DFT-LDA gives WAs2 (space group P-6m2) a frequency of the lowest Γ-point optical mode (negative values denote imaginary frequencies) of 183.1 cm⁻¹. DFT (r2SCAN) gives CdTl4P4S (space group R3m) (at 0.5 GPa) a frequency of the lowest Γ-point optical mode (negative values denote imaginary frequencies) of 25.11 cm⁻¹. DFT (r2SCAN) predicts that CoPS (space group Pmn21) (+2% uniaxial strain along [100], other dimensions held) has a frequency of the lowest Γ-point optical mode (negative values denote imaginary frequencies) of 201.1 cm⁻¹. DFT (PBEsol) predicts that Pb₄Se₂STe (space group Cm) (+2% [001] uniaxial strain) has a frequency of the lowest Γ-point optical mode (negative values denote imaginary frequencies) of 28.37 cm⁻¹. PET-OMAD-S (machine-learned potential) predicts that TlRbCs₂Cl₄ (space group I4/mmm) (+2% [001] uniaxial strain) has a frequency of the lowest Γ-point optical mode (negative values denote imaginary frequencies) of -55.07 cm⁻¹. PET-MAD-S 1.6 (machine-learned potential) predicts that β-Sn (space group I4₁/amd) (+1% [001] uniaxial strain) has a frequency of the lowest Γ-point optical mode (negative values denote imaginary frequencies) of 39.73 cm⁻¹. DFT (PBEsol) gives Ag₄Rh (space group I4/m) (-2.4% [001] uniaxial strain) a frequency of the lowest Γ-point optical mode (negative values denote imaginary frequencies) of 114.9 cm⁻¹. DFT (r2SCAN) predicts that PdRb₂F₂Br₂ (space group Pmm2) has a frequency of the lowest Γ-point optical mode (negative values denote imaginary frequencies) of 50.61 cm⁻¹, a mean clamped-ion dielectric constant of 2.723 and a static refractive index n(0) averaged over directions of 1.650. DFT (PBEsol) gives SnZr₂ (space group P6₃/mmc) a frequency of the lowest Γ-point optical mode (negative values denote imaginary frequencies) of 69.77 cm⁻¹. DFT (r2SCAN) predicts that Sn₂NiRuV₂ (space group I4̄2d) has a frequency of the lowest Γ-point optical mode (negative values denote imaginary frequencies) of 83.83 cm⁻¹. DFT (r2SCAN) predicts that ordered ZnSe₀.₅Te₀.₅ (space group P3m1) has a frequency of the lowest Γ-point optical mode (negative values denote imaginary frequencies) of 28.95 cm⁻¹, a directionally averaged lattice thermal conductivity κ_L at room temperature of 8.788 W/m-K, a basal-plane (⊥ c) lattice thermal conductivity at room temperature of 9.937 W/m-K and an average κ_L at room temperature (isotopically pure) of 9.131 W/m-K. DFT (PBEsol) gives MgHfPt4Zn2 (space group P4/mmm) a frequency of the lowest Γ-point optical mode (negative values denote imaginary frequencies) of -38.70 cm⁻¹. hybrid DFT (HSE06) gives Y2AuCu (space group P4/mmm) a frequency of the lowest Γ-point optical mode (negative values denote imaginary frequencies) of 30.74 cm⁻¹. DFT (PBEsol) predicts that Al₆As₅Sb (space group C222) (pressurized to 1 GPa) has a frequency of the lowest Γ-point optical mode (negative values denote imaginary frequencies) of 73.14 cm⁻¹, a directionally averaged lattice thermal conductivity κ_L at room temperature of 37.02 W/m-K and an average κ_L at room temperature (isotopically pure) of 37.33 W/m-K. DFT-LDA predicts that In₂GeSTe₂ (space group P3m1) has a frequency of the lowest Γ-point optical mode (negative values denote imaginary frequencies) of 60.89 cm⁻¹. rVV10 gives AlScO₂Cl₂ (space group Pmm2) a frequency of the lowest Γ-point optical mode (negative values denote imaginary frequencies) of 74.17 cm⁻¹. DFT (PBEsol) gives In₂YNaBr₆ (space group R3) (under +1.8% shear between [0001] and [112̄0]) a frequency of the lowest Γ-point optical mode (negative values denote imaginary frequencies) of 38.68 cm⁻¹, a mean clamped-ion dielectric constant of 4.108 and a static refractive index n(0) averaged over directions of 2.027. PET-OMAD-S (machine-learned potential) predicts that BSi₂Sb (space group I4̄2d) has a frequency of the lowest Γ-point optical mode (negative values denote imaginary frequencies) of 112.6 cm⁻¹. hybrid DFT (HSE06) predicts that CoSi (space group Pnma) has a frequency of the lowest Γ-point optical mode (negative values denote imaginary frequencies) of 139.2 cm⁻¹. DFT (r2SCAN) gives BaMg2Sb2 (space group P-3m1) a frequency of the lowest Γ-point optical mode (negative values denote imaginary frequencies) of 72.05 cm⁻¹, a directionally averaged lattice thermal conductivity κ_L at room temperature of 7.088 W/m-K, a basal-plane (⊥ c) lattice thermal conductivity at room temperature of 7.293 W/m-K, a lattice thermal conductivity κ_L along c at room temperature of 6.677 W/m-K and an average κ_L at room temperature (isotopically pure) of 7.235 W/m-K. DFT (PBEsol) gives HgCu₂SiSTe₂Se (space group Cm) a frequency of the lowest Γ-point optical mode (negative values denote imaginary frequencies) of 23.65 cm⁻¹. DFT (PBEsol) gives Al3P2Sb (space group I-4m2) (on the lattice of Al3P2As) a frequency of the lowest Γ-point optical mode (negative values denote imaginary frequencies) of 57.87 cm⁻¹. r²SCAN+D3(BJ) predicts that Ga₃Tl₃SeS₂Te₃ (space group P1) has a frequency of the lowest Γ-point optical mode (negative values denote imaginary frequencies) of 28.91 cm⁻¹. DFT (PBEsol) predicts that InPdAu (space group C2/m) has a frequency of the lowest Γ-point optical mode (negative values denote imaginary frequencies) of 54.55 cm⁻¹, an electron-phonon coupling parameter of 0.464 and a 300 K electron mean free path of 8.459 nm. DFT (PBEsol) gives WLuO₄ (space group Cmmm) a frequency of the lowest Γ-point optical mode (negative values denote imaginary frequencies) of 53.17 cm⁻¹. DFT (PBEsol) gives PbAuCs₂F₆ (space group Fm3̄m) a frequency of the lowest Γ-point optical mode (negative values denote imaginary frequencies) of 34.72 cm⁻¹. DFT (r2SCAN) gives ordered Ti₀.₅Hf₀.₅O₂ (space group I4₁/a) (using the TiGeO₄ cell parameters) a frequency of the lowest Γ-point optical mode (negative values denote imaginary frequencies) of 65.41 cm⁻¹. DFT (PBEsol) predicts that BaCu3O4 (space group Cmmm) has a frequency of the lowest Γ-point optical mode (negative values denote imaginary frequencies) of 104.1 cm⁻¹. PET-OMAD-S+D3(BJ) (machine-learned potential) gives ZrSSe (space group P2₁/m) ((100) biaxial strain, ε = -1.5%) a frequency of the lowest Γ-point optical mode (negative values denote imaginary frequencies) of 82.32 cm⁻¹. GFN1-xTB (tight binding) predicts that SC16 GaAs (space group Pa-3) (+0.75% biaxial strain in the (111) plane) has a frequency of the lowest Γ-point optical mode (negative values denote imaginary frequencies) of 50.95 cm⁻¹. MACE-MPA-0 (machine-learned potential) gives Sn₂Ru₂LaSr (space group P4mm) a frequency of the lowest Γ-point optical mode (negative values denote imaginary frequencies) of 69.20 cm⁻¹. SevenNet-l3i5 (machine-learned potential) predicts that Na2SnTeO6 (space group R3) has a frequency of the lowest Γ-point optical mode (negative values denote imaginary frequencies) of 128.7 cm⁻¹.